First-principles data

[HSE06-D3(BJ)//r²SCAN+rVV10] bare amorphous Al2O3, reaction HfCl4 → HfCl3* + Cl*, 1.11 nm² cell (remark: r2SCAN+rVV10 missed its lab check on barriers; one patch of a glass that a learned potential made): surface reaction barrier starting from the adsorbed state = 0.46 eV, transition-state energy relative to the separated reactants = -2.79 eV
[CCSD(T)//ωB97X-D3(BJ)] O⁻ formation from gaseous TiOI by electron-induced ion-pair dissociation, leaving TiI⁺ (remark: not checked against measurements; some of this molecule's thresholds have a large triples correction): thermodynamic energy threshold E_thr at 0 K = 12.69 eV
[rev-vdW-DF2] elementary step SiH3Cl* + * → SiH3* + Cl* on CoSi2(111) with Si termination: Si–Cl distance in the transition state, breaking bond = 2.31 Å, magnitude of the TS imaginary frequency with the slab atoms held fixed = 206 cm^-1, net Bader charge of the adsorbate at the transition state = -0.19 e, zero-point energy contribution to the forward activation barrier = -0.03 eV
[DFT (PBEsol)] HfO2 (polar orthorhombic Pca2₁) doped with Sm on 6.25% of the cation sublattice and charge-balanced by vacancies on 1.56% of O sites, unstressed, a single quasi-random Hf30Sm2O63 supercell, uniform P reversal in which polar and spacer layers trade places (remark: not checked against measurements; another path to the same state is lower): energy barrier for polarization reversal = 87.5 meV per formula unit